ordered K$_{0.5}$Na$_{0.5}$MgHF$_{2}$ (P4/mmm, #123) by r²SCAN+rVV10 -> calculated E$_{g}$ 5.31 eV
Ca$_{2}$Ti$_{3}$N$_{5}$ (R-3m, #166) by r2SCAN -> ΔH$_{f}$ -1.68 eV atom⁻¹
CsHTe (P4/nmm, #129) by HSE06 -> calculated E$_{g}$ 2.52 eV
Y$_{4}$Si$_{3}$H$_{4}$Br$_{4}$F$_{10}$ (001) surface (P-1, #2) by r2SCAN -> surface formation energy 0.01 J/m2
zinc germanate (Pmn2$_{1}$, #31) by r2SCAN -> calculated minimum direct band gap 2.85 eV; vs observed: Zn2GeO4 (R-3): band gap = 4.68 eV
Li$_{2}$ZnIn$_{4}$Se$_{4}$S$_{2}$ (P-3m1, #164) by r2SCAN -> calculated Kane parameter E$_{p}$ for the transition across the lowest direct bandgap 2.62 eV
Hf$_{2}$BeSi (013) surface (Amm2, #38) by r2SCAN -> surface formation energy 2.44 J/m2
Zn$_{4}$InO$_{5}$(NO$_{3}$) (P2$_{1}$, #4) by r²SCAN+rVV10 -> ρ 5.12 g cm⁻³, decomposition energy (negative if stable) 120 meV per atom, cohesive energy 3.90 eV atom⁻¹